Simulation summary

r²SCAN+U predicts that CrMoF6 in R-3, no. 148 has a magnetic moment of 0.0 μB per atom.
r2SCAN predicts that In8Pb2Sn in C2/m has a magnetic moment of 0.0 μB per atom.
r2SCAN gives YAl7N8 in P3m1, no. 156 a magnetic moment of 0.0 μB per atom.
r²SCAN+rVV10 predicts that MgHBr in C2/m, no. 12 has a magnetic moment of 0.0 μB per atom.
vdW-DF-cx predicts that PtS2 in P-3m1 has a magnetic moment of 0.0 μB per atom.
r2SCAN predicts that Hg2In4Bi in P-1, no. 2 has a magnetic moment of 0.0 μB per atom.
r2SCAN gives Li2Ru12Rh3Pd3 in P-6m2, no. 187 a magnetic moment of 0.0 μB per atom.
HSE06+D3 predicts that Zn2SnGeP4 in I-4, no. 82 has a magnetic moment of 0.0 μB per atom.
r2SCAN predicts that TiTaCoNi in F-43m, no. 216 has a magnetic moment of 0.0 μB per atom.
HSE06 gives GaGeCN in P3m1, no. 156 a magnetic moment of 0.0 μB per atom.
HSEsol predicts that Ir2Si3S in P2_1, no. 4 has a magnetic moment of 0.0 μB per atom.
r²SCAN+U gives NiTi2O5 in Cmcm, no. 63 a magnetic moment of 0.0 μB per atom.
r2SCAN gives Ta4C3S2 in R3m, no. 160 a magnetic moment of 0.0 μB per atom.
r2SCAN gives Ag3Cu3V2Te8 in R3m, no. 160 a magnetic moment of 0.0 μB per atom.
r²SCAN+rVV10 gives (OF2)(PF5)(F2) in P1, no. 1 a magnetic moment of 0.0 μB per atom.
r2SCAN gives NaGdTi2O6 in Cmc2_1, no. 36 a magnetic moment of 0.0 μB per atom.